{"formula": "Ta2MoN3", "sg": "P-62c", "xc": "PET-OMat-S (machine-learned potential)", "elastic constant C44 [GPa]": 163.7, "Poisson's ratio (Hill average)": 0.294, "longitudinal speed of sound in a polycrystal [km/s]": 6.395, "transverse speed of sound in a polycrystal [km/s]": 3.454, "elastic Debye temperature [K]": 511.1}
{"formula": "RuPd3", "sg": "Pm-3m", "xc": "DFT (LDA)", "elastic constant C44 [GPa]": 141.8, "Poisson's ratio (Hill average)": 0.324, "longitudinal speed of sound in a polycrystal [km/s]": 5.631, "transverse speed of sound in a polycrystal [km/s]": 2.876, "elastic Debye temperature [K]": 399.1}
{"formula": "LiAgPb2Cl6", "sg": "R3", "xc": "MACE-MPA-0 (machine-learned potential)", "elastic constant C44 [GPa]": 6.08, "Poisson's ratio (Hill average)": 0.387, "longitudinal speed of sound in a polycrystal [km/s]": 2.581, "transverse speed of sound in a polycrystal [km/s]": 1.109, "elastic Debye temperature [K]": 123.5}
{"formula": "ScPt2Sn", "sg": "P4/mmm", "xc": "hybrid DFT (HSE06)", "elastic constant C44 [GPa]": 45.71}